Simulation summary

According to r2SCAN+rVV10, lone Ga atom on a free-standing 1H-MoS2 sheet, one layer thick, with Re substituting for one Mo (transition state for permeation through the layer) has a distance of closest approach between Ga and Mo atoms of 2.56 Å and a distortion energy of the sheet of 6.36 eV.